Calculated properties

When the Ru-N pair (Ru on Cu's site and interstitial N) in Cu (Fm-3m) (108-site supercell, 4.08 Å apart, sharing 1 host neighbour, N beside 6 Cu) is calculated with r2SCAN, the d_min(N-Cu) is 1.90 Å.